Simulation summary

Calculations on monoclinic ZrTi₇O₁₆ in C2/m, no. 12 with DFT (r2SCAN) yield a shear modulus of elasticity of 56 GPa and a Young's modulus of elasticity of 153 GPa.